Simulation summary

(101̄0)-oriented Zn₂Mo₃O₈ surface [P6₃mc] by r2SCAN+U -> surface energy 1.93 J/m²
(110)-oriented MgZnSiO₄ surface [Pnma] by r2SCAN -> surface energy 1.37 J/m²
(112)-oriented W₄Ni₂Rh₃Ir₇ surface [P4̄m2], spin-restricted by r2SCAN -> surface energy 2.91 J/m²
(112̄6)-oriented Pb₃Te₄ surface [R3̄m] by r2SCAN+rVV10 -> surface energy 0.29 J/m²